Simulation summary

HSE06 hybrid DFT predicts that α-quartz germanium dioxide has a theoretical band gap of 5.35 eV. In experiments on it, the band gap is 6.6 eV (hexagonal, quartz type). DFT-LDA predicts that trigonal Pt4SeS7 (P3m1, #156) has a theoretical band gap of 0.36 eV.